First-principles data

At the mTASK level, tetragonal bismuth oxide bromide (ε<sub>biax</sub> = -4.5% in the (001) plane) shows a mean electron mass of 0.39 electron masses.

At the HSE06 level, the aluminum bismuth oxide AlBiO<sub>3</sub> (C2/m, monoclinic) (remark: doubtful: two programs disagree under PBEsol) shows a mean electron mass of 0.68 electron masses.

At the PBEsol level, Mg2SnSiN4 (I-42m) (at 4.5 GPa) shows a mean electron mass of 0.24 electron masses.

According to PBEsol, the rubidium nickel hydride Rb<sub>2</sub>NiH<sub>4</sub> (I4/mmm, tetragonal) has a mean electron mass of 0.74 electron masses.

At the MS0 level, Mg2HgCdSe4 (P3) shows a mean electron mass of 0.12 electron masses.

At the r²SCAN+D3(BJ) level, C<sub>4</sub>H<sub>6</sub>I<sub>2</sub>N<sub>2</sub>Zn (Cmcm, orthorhombic) (pressure: 2 GPa) (remark: doubtful) shows a mean electron mass of 2.19 electron masses.

At the vdW-DF-C09 level, ordered Mg<sub>0.2</sub>Cd<sub>0.8</sub>Te (R3m, rhombohedral) shows a mean electron mass of 0.07 electron masses.

At the TASK level, CdSnZn2Te4 (I-4) shows a mean electron mass of 0.24 electron masses.